Simulation summary

the gas-phase silylation Ru(MeCp)2 + SiH4 → Ru(MeCp)(SiH3) + MeCpH (MeCpH: 1-methylcyclopentadiene) was studied in ωB97X-D3(BJ) (remark: an atom bridges the metal and another atom in the product), where its Ru-Si bond length in the first product (bond formed by the reaction) equals 2.23 Å, its Ru–Si Mayer bond order in the first product (new bond) equals 1.12 and its Ru Hirshfeld charge (first product) equals 0.19 e.